First-principles data

crystal & symmetry & system & method & result \\
\hline
CoAuBi$_{3}$ & P2$_{1}$/m, monoclinic & - & DFT-HSE06 & min. optical phonon freq. at Γ (imag. as negative) 28.05 cm-1 \\
Mg$_{3}$Te$_{2}$S & Cc, monoclinic & under 1 GPa pressure & DFT-PBEsol & min. optical phonon freq. at Γ (imag. as negative) 38.77 cm-1; mean clamped-ion dielectric constant 5.316; orientationally averaged refractive index in the long-wavelength limit 2.306 \\
MgSnTe & F$\bar{4}$3m, cubic & - & PET-MAD-S 1.6 (machine-learned potential) & min. optical phonon freq. at Γ (imag. as negative) -73.25 cm-1 \\
BaCaGe4S10 & P1 & - & DFT-PBEsol & min. optical phonon freq. at Γ (imag. as negative) 45.14 cm-1 \\
Ga$_{4}$PAsSb$_{2}$ & R3m, rhombohedral & under 1.5 GPa pressure & DFT-PBEsol & min. optical phonon freq. at Γ (imag. as negative) 37.31 cm-1 \\
HgPb$_{2}$Sn$_{2}$Te$_{5}$ & Imm2, orthorhombic & - & SevenNet-l3i5 (machine-learned potential) & min. optical phonon freq. at Γ (imag. as negative) -38.08 cm-1 \\
AlPS4 & I-4 & - & DFT-PBEsol & min. optical phonon freq. at Γ (imag. as negative) 101.0 cm-1; mean clamped-ion dielectric constant 5.456; orientationally averaged refractive index in the long-wavelength limit 2.336; birefringence Δn (n$_{e}$ − n$_{o}$) 0.037 \\
WMn$_{2}$Ga & Fm$\bar{3}$m, cubic & - & DFT-PBEsol & min. optical phonon freq. at Γ (imag. as negative) 156.4 cm-1 \\
Ga3AlAs2Sb2 & R3m & +1% uniaxial strain along [1-100] & MACE-MPA-0 (machine-learned potential) & min. optical phonon freq. at Γ (imag. as negative) 40.58 cm-1 \\
WRhCu$_{2}$ & P4/mmm, tetragonal & - & DFT-HSE06 & min. optical phonon freq. at Γ (imag. as negative) 108.0 cm-1 \\
Mo$_{2}$W$_{2}$Se$_{7}$S & Cm, monoclinic & -0.5% strain applied along the [001] axis & r2SCAN+D3(BJ) & min. optical phonon freq. at Γ (imag. as negative) 24.69 cm-1 \\
PdNb$_{2}$S$_{4}$Se$_{2}$ & C2/m, monoclinic & -0.5% strain applied along the [010] axis & r2SCAN+D3(BJ) & min. optical phonon freq. at Γ (imag. as negative) 79.06 cm-1 \\
LuScIn4S8 & C2/m & -3% biaxial strain in the (010) plane & DFT-r2SCAN & min. optical phonon freq. at Γ (imag. as negative) 50.38 cm-1 \\
anatase-type SnO$_{2}$ & - & - & rigid-ion Morse (force field) & min. optical phonon freq. at Γ (imag. as negative) 173.4 cm-1 \\
Sc$_{2}$S$_{2}$O$_{6}$ClF & Pm, monoclinic & - & DFT-PBEsol & min. optical phonon freq. at Γ (imag. as negative) 67.70 cm-1; mean clamped-ion dielectric constant 3.243; orientationally averaged refractive index in the long-wavelength limit 1.801 \\
Sn$_{2}$GeSi & P$\bar{6}$m2, hexagonal & - & SevenNet-l3i5 (machine-learned potential) & min. optical phonon freq. at Γ (imag. as negative) 33.49 cm-1 \\
Cu$_{3}$BiSe$_{4}$ & C2/m, monoclinic & - & DFT-PBEsol & min. optical phonon freq. at Γ (imag. as negative) 20.91 cm-1 \\
SiC & P3m1, trigonal & uniaxially strained by +3% along [11$\bar{2}$0], zero transverse strain & DFT-r2SCAN & min. optical phonon freq. at Γ (imag. as negative) 169.9 cm-1 \\
TaV$_{2}$C & P6$_{3}$/mmc, hexagonal & - & DFT-PBEsol & min. optical phonon freq. at Γ (imag. as negative) -62.63 cm-1 \\
FeZn$_{2}$Cu & P4/mmm, tetragonal & - & DFT-HSE06 & min. optical phonon freq. at Γ (imag. as negative) 116.2 cm-1 \\
Rb$_{2}$CaF$_{4}$ & I4/mmm, tetragonal & - & DFT-PBEsol & min. optical phonon freq. at Γ (imag. as negative) 46.23 cm-1; mean clamped-ion dielectric constant 2.132; orientationally averaged refractive index in the long-wavelength limit 1.460; birefringence Δn (n$_{e}$ − n$_{o}$) 0.008 \\
KLi$_{2}$PS$_{4}$ & I$\bar{4}$2m, tetragonal & cell parameters taken from KLi$_{2}$AsS$_{4}$ & DFT-r2SCAN & min. optical phonon freq. at Γ (imag. as negative) 88.09 cm-1; mean clamped-ion dielectric constant 3.731; orientationally averaged refractive index in the long-wavelength limit 1.932; birefringence Δn (n$_{e}$ − n$_{o}$) 0.004 \\
B$_{3}$As$_{2}$Sb & I$\bar{4}$m2, tetragonal & under 2.5 GPa pressure & DFT-PBEsol & min. optical phonon freq. at Γ (imag. as negative) 132.0 cm-1; lattice thermal conductivity at 300 K, averaged over x, y and z 301.0 W/m·K; phonon thermal conductivity perpendicular to the c-axis at 300 K 363.8 W/m·K; average κ$_{L}$ at 300 K (isotopically pure) 359.0 W/m·K \\
Ca$_{2}$Ag & I4/mmm, tetragonal & - & DFT-PBEsol & min. optical phonon freq. at Γ (imag. as negative) 113.1 cm-1; phonon-induced electrical resistivity parallel to the basal plane at 300 K 12.45 micro-ohm cm; phonon-limited resistivity along the c axis at 300 K 11.83 micro-ohm cm; electron-phonon coupling parameter 0.216; mean free path of electrons at 300 K 12.56 nm \\
EuLaPd2Sb2 & P-3m1 & - & PET-OMat-S (machine-learned potential) & min. optical phonon freq. at Γ (imag. as negative) 13.09 cm-1 \\
VMoIrCu & Pmmm & - & DFT-HSE06 & min. optical phonon freq. at Γ (imag. as negative) 121.5 cm-1 \\
BaSnZnSb2 & Cmc21 & at 3 GPa & DFT-PBEsol & min. optical phonon freq. at Γ (imag. as negative) 43.24 cm-1 \\
Cu3AsS4 & P-43m & - & DFT (LDA) & min. optical phonon freq. at Γ (imag. as negative) 79.46 cm-1 \\
AgAlSiSe4 & I-4 & +2% uniaxial strain along [001], other dimensions held & DFT-r2SCAN & min. optical phonon freq. at Γ (imag. as negative) 50.56 cm-1; mean clamped-ion dielectric constant 6.152; orientationally averaged refractive index in the long-wavelength limit 2.480; birefringence Δn (n$_{e}$ − n$_{o}$) -0.031 \\
low cristobalite (SiO$_{2}$) & - & (110) biaxial strain, ε = +2% & DFT-r2SCAN & min. optical phonon freq. at Γ (imag. as negative) 30.84 cm-1 \\
Pt2SSe & P-4m2 & -1% uniaxial strain along [110] & SG4 & min. optical phonon freq. at Γ (imag. as negative) 96.35 cm-1 \\
SnSi4C & Imm2 & - & DFT-PBEsol & min. optical phonon freq. at Γ (imag. as negative) 81.90 cm-1 \\